Formula	Symmetry	Theory	Formation energy [eV/atom]
Na₂CuHgF₈	P1̄	r²SCAN	-1.99
Ca2AgSi3	Fddd	r²SCAN	-0.52
Li2CuRhO4	P2/m	r2SCAN+U	-1.42
Ca₇Bi₃N₂	I4/mmm	r2SCAN+rVV10	-1.17
Ca₂Ni₄AlSn₃	P4̄m2	r²SCAN	-0.41
In₃Ga₄	I4/mmm	r²SCAN	0.10
Y₃In₄Ge	I4/mcm	r²SCAN	-0.65
Ba₅Eu₈Zn₄O₂₁	I4/m	r²SCAN	-2.76
Mg₂Ag₂In	C2/c	r²SCAN	-0.16
Ce2Ni5B4	C2/m	r²SCAN	-0.49
La2AgZn	Fm-3m	r²SCAN	-0.28
Dy₂Te₅O₁₃	P1̄	r2SCAN+rVV10	-1.93
Cs₃As₂Br₉ (cesium arsenic bromide)	P3̄m1	r2SCAN+rVV10	-1.24
FrCu3O2	P-3m1	r²SCAN	-0.80
La₂GeN	Cmcm	r²SCAN	-1.14
MgCr2Al10	Cmcm	r²SCAN	-0.06
Cr2RhTe4	Fdd2	r²SCAN	-0.39
Cs₂PtBr₂Cl₂	Pmm2	r2SCAN+rVV10	-1.48
C₁₄H₁₄CdN₄S₂	P2₁/c	r2SCAN+rVV10	-0.04
Ca₂PtGe₂	C2/m	r²SCAN	-0.90
TlNb₃VCl₁₁	Pnma	r2SCAN+U	-1.54
AlMo₄Te₄Se₄	F4̄3m	r²SCAN	-0.56
Cs₃TlIn₂I₆	C2/m	r2SCAN+rVV10	-1.13
TaGeAs	P4/nmm	r²SCAN	-0.39